Calculated properties

Calculations on a free-standing ZrO2 slab (parent phase: monoclinic P21/c, orientation: (010), cation layers: 6) (2×1 lateral cell, bare surfaces) with r²SCAN+rVV10 (remark: not checked against measurements) yield a mean bond length of O bound to 2 cations (at the surface) of 1.99 Å, a mean Bader charge of O bound to 2 cations (at the surface) of -1.24 e, a mean bond length of O bound to 4 cations (at the surface) of 2.24 Å and a mean Bader charge of O bound to 4 cations (at the surface) of -1.38 e.